First-principles data

1. HfV₃Ga₂C₂ (P3m1): PET-OMAD-S (machine-learned potential) softest optical mode frequency at q = 0 (negative if unstable) 82.23 cm^-1
2. Hf5Ga2B3 (R-3m): MACE-MPA-0 (machine-learned potential) softest optical mode frequency at q = 0 (negative if unstable) 48.36 cm^-1
3. GdAgO₂ (P6₃/mmc): SevenNet-l3i5 (machine-learned potential) softest optical mode frequency at q = 0 (negative if unstable) 24.74 cm^-1
4. KIrS₂ (R3̄m): MACE-MPA-0 (machine-learned potential) softest optical mode frequency at q = 0 (negative if unstable) 99.77 cm^-1